freestanding (001)-oriented monoclinic ZrO2 (P21/c) thin film with a thickness of 6 cation layers, with 2 HCl taken up on each face per 27 Å² cell by one-shot HSE06 on r²SCAN+rVV10 orbitals and geometries (remark: not checked against measurements; sensitive to the arrangement of H) => ΔIP vs. bare film (bulk VBM reference, mean of both surfaces) 1.38 eV
freestanding HfO2 membrane with (101) faces and 8 cation layers, derived from the polar oIII polymorph (Pca2_1), polar axis c, 1×2 cell, with 3 × (OH⁻ added on the positive face and H⁺ added on the negative face) per 73 Å² cell by one-shot HSE06 on r²SCAN+rVV10 orbitals and geometries (remark: not checked against measurements; sensitive to the arrangement of H) => ΔIP vs. bare film (bulk VBM reference, mean of both surfaces) -0.57 eV